Task: estimate the EAM (force field) result for Fe2Pt3Ni [P4/mmm].
Answer: arithmetic mean of the Voigt and Reuss shear moduli 55.81 GPa, Hill-averaged Young's modulus 153.9 GPa, elastic stiffness c11 313.3 GPa, elastic stiffness c12 148.4 GPa, elastic stiffness c13 195.1 GPa and elastic stiffness c33 223.4 GPa

Task: estimate the PET-OMat-S (machine-learned potential) result for orthorhombic AuNi2YLa [Amm2] (1 + 1 superlattice).
Answer: formation enthalpy -0.58 eV atom⁻¹

Task: estimate the PBEsol+DMFT result for trigonal VNbTe4 [P-3m1] (1 + 1 superlattice).
Answer: theoretical E_gap 0.00 eV

Q: What does r2SCAN meta-GGA give for tetragonal Ca6SiGeO2 [P4/mmm] (2 + 2 superlattice)?
A: The volume is 20.8 Å3/atom.

Q: What does HSE06 hybrid DFT give for orthorhombic WMoSiGe3 [Amm2] (1 + 1 superlattice)?
A: The theoretical E_gap is 0.00 eV.

Q: What does HSE06 hybrid DFT give for tetragonal GaCuCoRu [P4mm] (remark: doubtful)?
A: The volume is 13.0 Å3/atom.

Q: What does DFT (PBEsol) give for orthorhombic PdCu2Ta [Pmmn]?
A: The mean density of states in a window of roughly ±0.4 eV centred on EF is 0.482 states/eV per atom.

Task: estimate the PBEsol+DMFT result for hexagonal CrMgN2 [P6_3/mmc].
Answer: maximum long-time d-shell magnetic moment in the paramagnetic phase 0.101 Bohr magnetons and largest instantaneous d-electron local moment 1.833 Bohr magnetons

Task: estimate the SCAN result for rhombohedral Nb3Ta3Te2 [R32] (1 + 1 superlattice).
Answer: mean density of states in a window of roughly ±0.4 eV centred on EF 0.493 states/eV per atom

Q: What does PET-MAD-S 1.6 (machine-learned potential) give for trigonal BiIn4Au4Sb [P-3m1] (2 + 2 superlattice)?
A: The formation enthalpy is -0.15 eV atom⁻¹.

Task: estimate the PET-OMAD-S (machine-learned potential) result for VWIr4 [P2/m] (1 + 1 superlattice).
Answer: bulk modulus B0 315 GPa

Q: What does WC give for hexagonal ZrHfCSe [P-6m2]?
A: The mean density of states in a window of roughly ±0.4 eV centred on EF is 0.222 states/eV per atom.

Task: estimate the GW (G₀W₀@HSE06) result for monoclinic PbSeS [P2/m] (1 + 1 superlattice).
Answer: median optical transition energy 4.618 eV

Q: What does MVS give for Cu2AlFeS4 [I-4]?
A: The magnetic moment per atom is 0.62 μB/atom.

Task: estimate the r2SCAN meta-GGA result for tetragonal Cu3NiPt4 [P4/mmm].
Answer: volume 13.4 Å3/atom

Task: estimate the GW (G₀W₀@HSE06) result for LaYAl2O6 [P4/mmm] (1 + 1 superlattice).
Answer: theoretical E_gap 5.14 eV